Computed values

Q: What does DD-RSH-CAM give for an arsenic interstitial defect (As(i)) in monoclinic WO3 in P21/c (remark: this charge state isn't settled)?
A: The As–O nearest-neighbour bond length for charge +5 is 1.80 Å.

Q: What does DD-RSH-CAM give for an arsenic interstitial defect (As(i)) in zircon-type ZrSiO4?
A: The As–O nearest-neighbour bond length for charge +5 is 1.63 Å, the As–O nearest-neighbour bond length for charge +3 is 1.73 Å, the As–O nearest-neighbour bond length for charge +1 is 1.91 Å, the As–O nearest-neighbour bond length for charge -1 is 1.98 Å, the As–Si nearest-neighbour bond length for charge -3 is 2.23 Å and the As–Si nearest-neighbour bond length for charge -4 is 2.27 Å.

Task: estimate the DD-RSH-CAM result for a substitutional arsenic impurity at the oxygen site (AsO) in tetragonal rutile SnO2.
Answer: As–O nearest-neighbour bond length for charge +7 1.76 Å and off-center distance of the As dopant, charge state +7 2.23 Å